Computed values

We ran DFT (PBE) on Mo6C5 in C2/m and found that its volume is 11.5 Å³/atom. We ran DFT (PBEsol) on HfMoTi2O8 in C2/m and found that its mean distance from the Mo site to its 6 nearest neighbours is 1.994 Å.